compound  space group  system  theory  mean radial displacement of the defect's first coordination shell (positive outward) [angstrom]  maximum atomic displacement in the host lattice [angstrom]
Si2CGe  P3m1  neutral silicon-on-germanium antisite defect (site 2 of 2), supercell size: 32 atoms  r2SCAN  -0.025  0.030
HfSTe  P3m1  neutral tellurium-site vacancy (site 1 of 4), supercell size: 36 atoms  PBE+D3(BJ)  0.228  0.241
Ti2MoNi  Fm-3m  neutral titanium-on-molybdenum antisite defect, supercell size: 32 atoms  PBEsol  0.031  0.031
ordered Sn0.2Si0.8C  Cm  neutral carbon-site vacancy (site 4 of 5), supercell size: 30 atoms  PBEsol  -0.005  0.139
2H-SiC  -  neutral silicon-site vacancy, supercell size: 36 atoms  r2SCAN  0.180  0.180
Na2AuAs  Cmcm  neutral sodium-site vacancy, supercell size: 32 atoms  PBE  -0.063  0.378
SnGe2N4  Pm  neutral germanium-site vacancy (site 4 of 4), supercell size: 28 atoms  PBE  0.046  0.469
Cd2AsI  R3m  neutral cadmium-on-arsenic antisite defect, supercell size: 28 atoms  PBEsol  -0.222  0.766
ordered MoS1.25Se0.75  P3m1  neutral sulfur-site vacancy (site 5 of 5), supercell size: 36 atoms  rev-vdW-DF2  0.004  0.086
Ge5C  P-1  neutral germanium-site vacancy (site 4 of 5), supercell size: 24 atoms  PBE  -0.391  0.730
CaCu5  P6/mmm  neutral calcium-site vacancy, supercell size: 36 atoms  PBEsol  -0.053  0.235
Be5Sc  P6/mmm  neutral Be vacancy (6-fold site), 36-atom cell  r2SCAN  0.010  0.147
IrMoO5  Amm2  neutral iridium-site vacancy, +1.2% biaxial epitaxial strain on (001) (ordered-phase indexing), 28-atom simulation cell  PBEsol  0.114  0.205
Ba2ZrTiO6  Fm-3m  neutral barium-site vacancy, supercell size: 30 atoms  PBE  0.047  0.086
WMoS2Se2  P3m1  neutral tungsten-on-selenium antisite defect (next to 3 Mo), supercell size: 24 atoms  rev-vdW-DF2  -0.053  0.067
GaAl6As7  Cm  neutral arsenic-site vacancy (site 6 of 7), supercell size: 42 atoms  PBE  -0.276  0.456
In3As2Sb  P1  neutral indium-site vacancy (site 5 of 6), supercell size: 24 atoms  r2SCAN  -0.159  0.234
Al6PN2As3  P31m  neutral phosphorus-on-nitrogen antisite defect, supercell size: 36 atoms  r2SCAN  0.326  0.343
SrLaGaO4  I4mm  neutral oxygen-site vacancy (next to 2 Ga), supercell size: 35 atoms  PBEsol  -0.220  0.221
Ti2HfCN2  Imm2  neutral N vacancy (site 1 of 2), 30-atom cell  r2SCAN  0.074  0.097
CdSiAs2  R3m  neutral silicon-site vacancy, supercell size: 28 atoms  PBEsol  -0.470  2.048
AgTlTe  Pnma  neutral thallium-site vacancy, supercell size: 24 atoms  r2SCAN  -0.048  0.204
ordered Ge2.5Si0.5N4  I-4  neutral nitrogen-site vacancy (next to 2 Ge and 1 Si), supercell size: 28 atoms  PBE  -0.042  0.173
In5P2AsSb2  Cm  neutral P vacancy (site 2 of 2), 30-atom cell  r2SCAN  -0.215  0.502